Computed values

r²SCAN+rVV10 predicts that a surface Ta atom (bonded to 10 Ta, and to Si of the adsorbate; level with the adsorbate-free surface's top heavy atom) beside reacted SiMe3Cl (split into C3H9Si (on Ta) and Cl (on Ta)) on bare Ta(110) (coverage 0.81 per nm²) (remark: other products may be lower) has a shortest Ta–Ta bond length of 2.77 Å, a longest Ta–Ta bond length of 3.30 Å and a bond length between surface Ta and adsorbate Si of 2.74 Å.